Calculated properties

crystal & symmetry & functional & remark & vertical energy spacing from the valence band edge to the next band below [eV] \\
\hline
Ga2(SeO4)3 & R-3 & a calculation of effective masses (r²SCAN on HSE06's structure, without spin-orbit coupling) & - & 0.04 \\
β-tellurium dioxide & - & a calculation of effective masses (r²SCAN on HSE06+D3's structure, without spin-orbit coupling) & - & 0.30 \\
Cd1 F2 H4 Sr2 & I4/mmm, #139 & DFT (r2SCAN) & or more & 3.00 \\
Ga1 Ge1 Li2 N1 O3 & Ama2, #40 & a calculation of effective masses (r²SCAN on HSE06's structure, without spin-orbit coupling) & - & 0.57 \\
F1 Ga1 O4 Se1 & C2/c, #15 & a calculation of effective masses (r²SCAN on HSE06's structure, without spin-orbit coupling) & - & 0.33 \\
LiZnGaO3 & P21 & a calculation of effective masses (r²SCAN on HSE06's structure, without spin-orbit coupling) & - & 0.00 \\